Calculated properties

| Formula | Symmetry | Case | Functional | Remark | Net spin moment of the cell [μB] | Largest spin moment on one atom [μB] |
|---|---|---|---|---|---|---|
| In6Ga2As5Sb3 | No. 8 | neutral Sb vacancy (V_Sb) (site 1 of 3), supercell size: 32 atoms | DFT-PBEsol | doubtful | 0.485 | 0.071 |
| Al7P3As4 | No. 160 | neutral P vacancy (V_P) (site 1 of 3), supercell size: 56 atoms | DFT (LDA) | doubtful: the moment doesn't fit the electron count, so bands are partly filled on this k-mesh | 0.556 | 0.121 |
| BaMg2As2O8 | R-3 | neutral Ba vacancy, 52-atom cell | DFT-PBEsol | - | 2 | 0.173 |
| wolframite-type InVO4 | P2/c | Be substituting for In, 1 in 4 | MS-PBEl | - | 1 | 0.649 |
| Cd4OF6 | P42/nmc | S substituting for F (site 1 of 2), 1 in 24 | DFT-PBEsol | - | 1 | 0.421 |
| B3 beryllium sulfide | - | Ir substitutional on Be (Ir_Be), substitution level 1/27 | MGGAC | - | 3 | 1.760 |
| rhombohedral chromium(III) chloride | - | Pt substitutional on Cr (Pt_Cr), substitution level 1/8 | r2SCAN+rVV10 | - | 22 | 2.961 |
| monoclinic lutetium oxide | - | P substitutional on O (P_O) (site 2 of 5), substitution level 1/18 | DFT (r2SCAN) | - | 1 | 0.371 |